Simulation summary

Formula  Symmetry  Method  Result
NpTlLiBr₅  C2/c  r2SCAN+U  mean Bader basin volume (Li) 4.0 Å³; mean Bader basin volume (Tl) 35.8 Å³; mean Bader basin volume (Np) 22.3 Å³; mean Bader basin volume (Br) 43.6 Å³
Au₄Pt  I4/m  r2SCAN  mean Bader basin volume (Pt) 17.3 Å³; mean Bader basin volume (Au) 16.9 Å³
Rh₄Ca₃P₄  I4̄3m  r2SCAN  mean Bader basin volume (Ca) 13.7 Å³; mean Bader basin volume (Rh) 19.1 Å³; mean Bader basin volume (P) 19.8 Å³
LiBaNpN3  Cmcm  r2SCAN  mean Bader basin volume (Li) 2.6 Å³; mean Bader basin volume (Ba) 24.4 Å³; mean Bader basin volume (Np) 15.5 Å³; mean Bader basin volume (N) 15.5 Å³
PdNi₃Zr₂HfAs₄  Pm  r2SCAN  mean Bader basin volume (Hf) 13.8 Å³; mean Bader basin volume (Zr) 13.6 Å³; mean Bader basin volume (Ni) 13.0 Å³; mean Bader basin volume (Pd) 17.9 Å³; mean Bader basin volume (As) 20.8 Å³
ZrSc₂As₂  P4/mbm  r2SCAN  mean Bader basin volume (Sc) 11.9 Å³; mean Bader basin volume (Zr) 21.1 Å³; mean Bader basin volume (As) 26.8 Å³
ScNaFr₂F₆  Fm3̄m  r2SCAN  mean Bader basin volume (Fr) 34.7 Å³; mean Bader basin volume (Na) 9.1 Å³; mean Bader basin volume (Sc) 8.1 Å³; mean Bader basin volume (F) 15.6 Å³
Sn₂In₃PtCa₃  P6̄2m  r2SCAN  mean Bader basin volume (Ca) 14.7 Å³; mean Bader basin volume (Pt) 29.9 Å³; mean Bader basin volume (In) 25.4 Å³; mean Bader basin volume (Sn) 38.1 Å³
SmTlP₂Se₆  P2₁  r2SCAN+rVV10  mean Bader basin volume (Tl) 29.6 Å³; mean Bader basin volume (Sm) 18.7 Å³; mean Bader basin volume (P) 14.7 Å³; mean Bader basin volume (Se) 30.8 Å³
PuSr₂Rb₃O₆  C2/m  r2SCAN+U  mean Bader basin volume (Rb) 24.6 Å³; mean Bader basin volume (Sr) 17.4 Å³; mean Bader basin volume (Pu) 15.2 Å³; mean Bader basin volume (O) 16.6 Å³
Sr3IrAu  C2/m  r2SCAN  mean Bader basin volume (Sr) 26.8 Å³; mean Bader basin volume (Ir) 37.2 Å³; mean Bader basin volume (Au) 49.2 Å³
ordered Zr₀.₅Ti₀.₅O₂  I4₁md  r2SCAN  mean Bader basin volume (Zr) 10.0 Å³; mean Bader basin volume (Ti) 7.0 Å³; mean Bader basin volume (O) 13.2 Å³
C₁₅H₁₀F₂O  P1̄  r2SCAN+rVV10  mean Bader basin volume (C) 10.4 Å³; mean Bader basin volume (H) 6.3 Å³; mean Bader basin volume (O) 17.6 Å³; mean Bader basin volume (F) 15.6 Å³
C₂₀H₁₆N₁₄Ni  P1̄  r2SCAN+rVV10  mean Bader basin volume (Ni) 8.8 Å³; mean Bader basin volume (C) 10.0 Å³; mean Bader basin volume (N) 15.4 Å³; mean Bader basin volume (H) 5.7 Å³
Zr₃Te  P2₁/m  r2SCAN  mean Bader basin volume (Zr) 20.8 Å³; mean Bader basin volume (Te) 31.6 Å³
Zn₂CoY₈  C2/m  r2SCAN  mean Bader basin volume (Y) 22.2 Å³; mean Bader basin volume (Co) 40.1 Å³; mean Bader basin volume (Zn) 37.7 Å³